BeZnTe2 (I-42d), (110) surface, 4.1 Å film by WC → VBM depth below vacuum 5.62 eV
Cd2HgTe3 (100) surface (Pmn2_1, No. 31), 6.9 Å thick film by GAM → VBM depth below vacuum 5.05 eV
Ga3AlN4 (010) surface (Cm, No. 8), 7.9 Å thick film by r2SCAN meta-GGA → VBM depth below vacuum 5.94 eV
Na5Cl4Br (C2/m), (110) surface, 15.1 Å film by DFT (PBEsol) → VBM depth below vacuum 6.34 eV
B2PSb (11-20) surface (R3m, No. 160), 6.9 Å thick film by HSE06 hybrid DFT → VBM depth below vacuum 5.47 eV
HgVO3 (P-1, No. 2), isolated sheet, 2-layer by HSE06+D3(BJ) → VBM depth below vacuum 8.12 eV
GaSiO3 (11-20) surface (P-31m, No. 162), 7.0 Å thick film by HSE06 hybrid DFT → VBM depth below vacuum 8.13 eV
barium calcium tungstate (Ba2CaWO6) (Fm-3m, No. 225), (110)-oriented surface, 11.8 Å thick film by HSE06 hybrid DFT → VBM depth below vacuum 6.00 eV
lead hexafluorozirconate (PbZrF6) (Cmme, No. 67), (110)-oriented surface, 12.5 Å thick film by DFT (PBEsol) → VBM depth below vacuum 8.45 eV
Pb3S2Se (P21/m), (010) surface, 6.0 Å film by HSE06 hybrid DFT → VBM depth below vacuum 4.78 eV
Te2As2S (P-1, No. 2), isolated sheet, 1 ML by r2SCAN+D3(BJ) → VBM depth below vacuum 5.28 eV
BiInSe3 (010) surface (Pnma, No. 62), 8.2 Å thick film by DFT (PBEsol) → VBM depth below vacuum 5.75 eV